Q: What does r2SCAN meta-GGA give for Be₃ZrS₄ [P3m1]?
A: The density ρ is 3.32 g cm⁻³, the formation energy ΔE_cp relative to the most competing phases is 132 meV atom⁻¹ and the atomisation energy per atom is 4.86 eV per atom.

Q: What does r2SCAN meta-GGA give for KTaS₂ [P6₃/mmc]?
A: The density ρ is 5.93 g cm⁻³, the formation energy ΔE_cp relative to the most competing phases is 40 meV atom⁻¹ and the atomisation energy per atom is 5.01 eV per atom.

Q: What does r2SCAN meta-GGA give for Sr-åkermanite (Sr2MgSi2O7) [P-421m]?
A: The density ρ is 3.68 g cm⁻³, the formation energy ΔE_cp relative to the most competing phases is -18 meV atom⁻¹ and the atomisation energy per atom is 6.12 eV per atom.

Task: estimate the r2SCAN meta-GGA result for Ra₂BaTeO₆ [R3̄].
Answer: density ρ 7.66 g cm⁻³ and atomisation energy per atom 4.86 eV per atom